## EtCpH* → EtCp* + H* on the Ru(10-15) surface, EtCpH: 1-ethylcyclopentadiene
r2SCAN+rVV10//rev-vdW-DF2 results
remark: the same calculation in rev-vdW-DF2 missed its lab check
forward activation barrier from the adsorbed reactant: 0.57 eV
Ea,app (from the gas-phase reactant): -2.89 eV

## dissociation of adsorbed COOH into adsorbed CO2 and H on O-precovered Mo(110) (10.7 O atoms per nm²), supercell area of 1.12 nm²
r2SCAN+rVV10//rev-vdW-DF2 results
remark: the same calculation in rev-vdW-DF2 missed its lab check on clean surfaces' barriers; the layer has a lower arrangement that the search missed; the barrier may be far too high, as the path may not begin at the reactant's lowest pose; the layer rearranges into a higher form than its reference, and a lower one may exist
forward activation barrier from the adsorbed reactant: 1.82 eV
change in apparent activation energy relative to the clean surface, both measured from the gas phase: 1.13 eV